Computed values

## K2Cr2SnS6 (potassium chromium tin sulfide) (C2/m, no. 12)
r2SCAN results
electron band mass: 2.00 m0